DFT results

Compound, Space group, Functional, Calculated electronic band gap [eV]
La1 Nb1 Se4, I4_1/a, r2SCAN0, 2.4